Within rev-vdW-DF2, an ordered monolayer of the phosphonic acid C8H19O3P (R-PO(OH)2 → RPO3H* + H*, R = octyl, H* on a surface anion) on bare rutile SnO2(110) (2.33 molecules per nm², 1 per cell) (remark: this kind of calculation missed its lab check; sensitive to the slab's thickness; protons moved, so the layer isn't quite the equation's product) is found to have a monolayer thickness d between the uppermost atoms of the uncoated substrate and of the molecules, neglecting H of 6.1 Å. An ordered monolayer of the carboxylic acid C19H38O2 (R-COOH → RCOO* + ½ H2, R = octadecyl) on pristine (0001) facet of Ru (1-molecule cell, 5.29 molecules/nm²) was studied in rev-vdW-DF2 (remark: this kind of calculation missed its lab check), where its monolayer thickness d between the uppermost atoms of the uncoated substrate and of the molecules, neglecting H equals 25.1 Å. Within rev-vdW-DF2, an ordered monolayer of the amine C18H39N (R-NH2 → RNH2*, R = octadecyl) on pristine (111) facet of Al (1-molecule cell, 4.84 molecules/nm²) (remark: this kind of calculation missed its lab check) is found to have a monolayer thickness d between the uppermost atoms of the uncoated substrate and of the molecules, neglecting H of 21.5 Å. An ordered monolayer of the sulfonic acid C8H18O3S (R-SO3H → RSO3* + H*, R = octyl, H* on a surface anion) on pristine (101̄0) face of GaN (2-molecule cell, 2.43 molecules/nm²) was studied in rev-vdW-DF2 (remark: this kind of calculation missed its lab check), where its monolayer thickness d between the uppermost atoms of the uncoated substrate and of the molecules, neglecting H equals 7.4 Å. Within rev-vdW-DF2, an ordered monolayer of the carboxylic acid C5H10O2 (R-COOH → RCOO* + H*, R = butyl, H* on a surface anion) on bare wurtzite ZnO(10-10) (3.98 molecules per nm², 2 per cell) (remark: this kind of calculation missed its lab check) is found to have a monolayer thickness d between the uppermost atoms of the uncoated substrate and of the molecules, neglecting H of 5.9 Å. Within rev-vdW-DF2, an ordered monolayer of the alkyne C6H10 (R-C≡CH → RCC* + ½ H2, R = butyl) on pristine (110) facet of Ta (2-molecule cell, 5.21 molecules/nm²) (remark: this kind of calculation missed its lab check) is found to have a monolayer thickness d between the uppermost atoms of the uncoated substrate and of the molecules, neglecting H of 6.4 Å. Within rev-vdW-DF2, an ordered monolayer of the thiol C6H5F9S (R-SH → RS* + H*, R = 1H,1H,2H,2H-perfluorohexyl, H* on a surface anion) on bare m-HfO₂(001) surface (2-molecule cell, 2.53 molecules/nm²) (remark: this kind of calculation missed its lab check) is found to have a monolayer thickness d between the uppermost atoms of the uncoated substrate and of the molecules, neglecting H of 6.8 Å.